Calculations on a silver substitutional on titanium in tetragonal BTO (P4mm, No. 99) with DD-RSH-CAM (remark: the perfect host is probably unstable at 0 K; this charge state isn't settled) yield a minimum Ag–O interatomic distance in charge state +1 of 1.93 Å, an off-center distance of the Ag dopant, charge state +1 of 0.21 Å, a minimum Ag–O interatomic distance in charge state 0 of 2.00 Å, an off-center distance of the Ag dopant, charge state 0 of 0.12 Å, a minimum Ag–O interatomic distance in charge state -1 of 2.00 Å and an off-center distance of the Ag dopant, charge state -1 of 0.13 Å.